{"compound": "Sn_4/CH3–Si(111) (one CH3 on each top-layer Si atom)", "system": "most stable structure located, not reacted with the substrate", "method": "rev-vdW-DF2", "remark": "the same calculation in r2SCAN+rVV10 missed its lab check; may include a change of the surface itself", "energy to detach one atom as an isolated adatom [eV]": 3.31}
{"compound": "a 5-atom Sb cluster on bare ZrN(100)", "system": "lowest form found, unreacted with the surface", "method": "r2SCAN+rVV10", "remark": "this method missed its lab check; the program warned about an electronic state; the flat form isn't level", "energy to detach one atom as an isolated adatom [eV]": -0.26}
{"compound": "a 6-atom Fe cluster on bare β-Si3N4(0001)", "system": "lowest form found, unreacted with the surface", "method": "DFT-PBEsol", "remark": "the same calculation in r2SCAN+rVV10 missed its lab check; an atom lies within the surface; its magnetic state differs between methods; the surface is metastable, as it has a lower form; the flat form isn't level", "energy to detach one atom as an isolated adatom [eV]": -0.30}
{"compound": "a 6-atom Nb cluster on α-cristobalite SiO2(101) with 2.4 OSiMe3 and 2.4 OH per nm²", "system": "lowest form found, unreacted with the surface", "method": "r2SCAN+rVV10", "remark": "this method missed its lab check; an atom lies within the surface; may include a change of the surface itself; rests on an intact structure that is metastable against reacting with the surface; the program warned about an electronic state", "energy to detach one atom as an isolated adatom [eV]": 4.07}
{"compound": "Fe_4/m-HfO2(-111) with 2.3 terminal OH/nm² and 2.3 bridging OH/nm²", "system": "most stable structure located, not reacted with the substrate", "method": "rev-vdW-DF2", "remark": "the same calculation in r2SCAN+rVV10 missed its lab check; may include a change of the surface itself; rests on an intact structure that is metastable against reacting with the surface", "energy to detach one atom as an isolated adatom [eV]": 1.69}
{"compound": "a 5-atom Pd cluster on monolayer MoTe2", "system": "lowest form found, unreacted with the surface", "method": "DFT-PBEsol", "remark": "the same calculation in r2SCAN+rVV10 missed its lab check; rests on an intact structure that is metastable against reacting with the surface", "energy to detach one atom as an isolated adatom [eV]": 0.30, "energy to split into adsorbed clusters of 3 and 2 atoms [eV]": 0.74}
{"compound": "a 4-atom Cu cluster on bare Ge(100), with buckled dimers (p(2×2))", "system": "lowest form found, unreacted with the surface", "method": "rev-vdW-DF2", "remark": "the same calculation in r2SCAN+rVV10 missed its lab check; an atom lies within the surface; may include a change of the surface itself; includes the cost of raising sunken adatoms to the surface; includes a change of depth between the clusters; a cluster reacted with the surface in this method", "energy to detach one atom as an isolated adatom [eV]": -0.32}